* MnC2O6 (R-3), 2D sheet, thickness of 2 layers: HISS net magnetization 0.33 μ_B/atom
* Ti4RuCoCu2 (P4mm), (110) surface, 10.8 Å film: GGA-PBEsol net magnetization 0.05 μ_B/atom